Y2RhAgC (yttrium rhodium silver carbide) (P4/mmm) / DFT-r2SCAN / ωp: 3.92 eV / RMS Fermi velocity: 6.26 ×10⁵ m/s / resistivity–mean free path product (ρλ): 20.6 ×10⁻¹⁶ Ω m² / minimum plasma frequency: 3.78 eV / maximum plasma energy ħω_p: 4.19 eV / ρλ product along the best axis: 17.6 ×10⁻¹⁶ Ω m²
intermetallic CoRh6Pt (P4/mmm) / DFT-r2SCAN / ωp: 4.99 eV / RMS Fermi velocity: 3.61 ×10⁵ m/s / resistivity–mean free path product (ρλ): 7.93 ×10⁻¹⁶ Ω m² / minimum plasma frequency: 3.86 eV / maximum plasma energy ħω_p: 5.46 eV / ρλ product along the best axis: 6.91 ×10⁻¹⁶ Ω m²
CaLa5Te6 (calcium lanthanum telluride) (C2/m) / r²SCAN+rVV10 / ωp: 3.48 eV / RMS Fermi velocity: 5.19 ×10⁵ m/s / resistivity–mean free path product (ρλ): 22.3 ×10⁻¹⁶ Ω m² / minimum plasma frequency: 3.25 eV / maximum plasma energy ħω_p: 3.73 eV / ρλ product along the best axis: 19.9 ×10⁻¹⁶ Ω m²
intermetallic Mo4Rh5Zn (P4/mmm) / DFT-r2SCAN / ωp: 6.40 eV / RMS Fermi velocity: 6.67 ×10⁵ m/s / resistivity–mean free path product (ρλ): 8.31 ×10⁻¹⁶ Ω m² / minimum plasma frequency: 5.02 eV / maximum plasma energy ħω_p: 6.99 eV / ρλ product along the best axis: 6.96 ×10⁻¹⁶ Ω m²